Q: What does HSE06@PBE give for a two-dimensional structure of ordered GaTe0.5Se0.5 (remark: doubtful)?
A: The CBM depth below vacuum is 3.5 eV.

Q: What does HSE06@PBE give for the (001) surface plane of galena (PbS) (Fm-3m) (thickness t = 11.8 Å)?
A: The CBM depth below vacuum is 3.0 eV.
As measured, PbS (Fm-3m) has an electron affinity of 4.6 eV (300 K).

Task: estimate the PBEsol result for the (100) surface of In5P4Sb (I-4m2) (8.5 Å film).
Answer: CBM depth below vacuum 4.0 eV

Q: What does PBE+D3(BJ) give for the (010) surface of GaAl3As3Sb (Cm) (6.1 Å film)?
A: The CBM depth below vacuum is 5.0 eV.